the gas-phase dissociative electron attachment e⁻ + GaMe3(PMe3) → GaMe2(PMe3)⁻ + CH3 by r2SCAN-D4//ωB97X-D3(BJ) (remark: not checked against measurements) -> thermochemical threshold energy at 0 K 2.59 eV